Crystal  Space group  Case  Method  Spin population summed over all Cd atoms [electrons]  Spin population summed over all Ga atoms [electrons]  Spin population summed over all Ge atoms [electrons]  Spin population summed over all N atoms [electrons]
wurtzite GaN  P6_3mc  nearest-neighbor Ge_Ga–Cd_Ga pair, q = +1, S = 1/2, approximately C1 symmetry  DD-PBE0 on HSE06 geometries  0.04  -0.03  0.00  0.99